amorphous HfO2 (6.7 OH/nm²) after dissociative adsorption of MoF6 to MoF5* and F* (one surface O transferred to Mo in the relaxed product), reaction MoOF5* + H2 → MoHOF4* + HF, 1.19 nm² cell, gas at 10 Pa
functional: transition-state theory on rev-vdW-DF2//r2SCAN+rVV10
remark: not checked against measurements; one patch of a glass that a learned potential made; the precursor's own reaction is doubtful; with estimated vibrations
Arrhenius activation energy of desorption of the gaseous product (250 °C): 0.54 eV
log10 of the rate constant of desorption of the gaseous product in s⁻¹ (250 °C): 10.7

layered hexagonal (held flat) GaN with La on 8.33% of the cation sites, stress-free, one quasi-random Ga44La4N48 cell
functional: DFT (LDA)
remark: not checked against measurements
lattice constant a: 3.358 Å
lattice constant c: 4.744 Å

gaseous Si(NMe2)(OEt), name: (dimethylamido)(ethoxo)silicon
functional: binary-encounter-Bethe (BEB) theory on Hartree-Fock orbitals with an ωB97M-V threshold
remark: not checked against measurements
total electron-impact ionization cross section at 70 eV: 17.4 Å²
total electron-impact ionization cross section at 100 eV: 17.0 Å²
total electron-impact ionization cross section at 200 eV: 13.6 Å²
total electron-impact ionization cross section at 500 eV: 7.98 Å²
total electron-impact ionization cross section at 1000 eV: 4.84 Å²

aqueous oxidation of the Ge-Ge bond of GeH2(GeH3)-GeH3 (a cluster model of germanium) by H2O2 with HF, 3 further explicit waters, etchant at 1 mol/L, its parts already together, one-step oxidation
functional: ωB97M-V/SMD//B3LYP-D4
remark: this method missed its lab check; B3LYP-D4 and ωB97M-V disagree, so the saddle may be misplaced; probably too high, as this functional overestimates saddles with a long O-O bond; ωB97M-V's barriers for Ge and SiGe are far above those from measured etch rates
Gibbs energy barrier at 25 °C (largest rise from the reactants or any minimum reached first): 170.8 kJ/mol
log10 of the Eyring rate per bond in s⁻¹ (25 °C, 1 mol/L of preassociated etchant): -17.1

cuprite Cu2O, bismuth dopant on a copper site
functional: DFT-r2SCAN
distance from the Bi atom to its nearest neighbour, O (charge -1): 2.37 Å
displacement of the Bi atom from the lattice site (charge -1): 0.49 Å

low-density a-InGaZnO4 (ρ = 5.53 g/cm³), H atom (neighbours Ga at 1.58 Å (which has 3 O), In at 2.35 Å (4 O); nearest O at 2.51 and 2.53 Å) at an O vacancy holding one H (charge +1; as H on metal; the missing O was bonded to 1 In, 2 Ga and 1 Zn; nearest metals Ga at 1.7 Å, In at 2.5 Å, Ga at 2.6 Å, Zn at 2.7 Å and Ga at 3.4 Å)
functional: DFT-r2SCAN
remark: such values missed their lab check, which had only other elements; a learned potential made the glass
quadrupole coupling C_Q of ²H: 0.065 MHz
field-gradient asymmetry η: 0.29

gas-phase reaction MoOCl4 + Si(NH2)(OSiH3)3 → Mo(OSi(OSiH3)3)(NH2)Cl4, second reactant: a molecular model of an amino group on oxide; surface modeled: silicon oxynitride
functional: ωB97M-V//ωB97X-D3(BJ)
remark: not checked against measurements
reaction enthalpy at 298 K: -6.7 kJ/mol
Gibbs energy of reaction at 100 °C and 1 bar: 72.0 kJ/mol
Gibbs energy of reaction at 200 °C and 1 bar: 93.3 kJ/mol
Gibbs energy of reaction at 300 °C and 1 bar: 114.6 kJ/mol
Gibbs energy of reaction at 400 °C and 1 bar: 135.7 kJ/mol

gas-phase reaction AlCl2(NHiPr) → AlCl2(NH2) + propene
functional: transition-state theory on ωB97M(2)//PBE0-D3(BJ)
remark: not checked against measurements
log10 of the high-pressure rate constant in s⁻¹ (200 °C): -22.2
log10 of the high-pressure rate constant in s⁻¹ (300 °C): -15.9
log10 of the high-pressure rate constant in s⁻¹ (400 °C): -11.5

slab model of the tetragonal Hf0.5Zr0.5O2 (112) surface (P42/nmc, free-standing, 8 cation layers), indexed on a 3.6 × 3.6 × 5.2 Å cell, Hf and Zr in alternate planes, with 1 × (O replaced by NH) on each face per 37 Å² cell
functional: r2SCAN+rVV10
remark: not checked against measurements; it may have no barrier to the lower form; rough, as the bare film leaves this phase; only metastable
energy change from the bare film (per O replaced by NH, taking up NH3 and giving off H2O, negative if favorable): 1.413 eV

gaseous CoH(CO)2
functional: ωB97X-D3(BJ)
dipole moment: 2.51 D

FSG (SiOF) with 7 at.% F (modeled as Si36F8O68), one triplet O2 molecule, at one cell's bottleneck, in a ring of 11 Si and 11 O atoms, centred 2.22 Å from the nearest atom of the undisturbed glass, closest contact O to O 2.60 Å
functional: PBE0-D3(BJ) on r2SCAN+rVV10 geometries
remark: not checked against measurements; the glass is a bond-switching model; the search can miss sites where the gas takes an electron or reacts
barrier to permeation (highest point of the easiest path through the glass, relative to the free gas): 0.48 eV
barrier to diffusion (highest point of the easiest path through the glass, relative to the lowest site): 0.69 eV

a free-standing (101) film of 5 cation layers cut from tetragonal (P42/nmc) ZrO2, indexed on a 3.6 × 3.6 × 5.2 Å cell, with 1 NH3 taken up on each face per 45 Å² cell
functional: LDA on r2SCAN+rVV10 geometries
remark: not checked against measurements; sensitive to the arrangement of H
magnitude of the difference between its faces' vacuum levels: 0.01 eV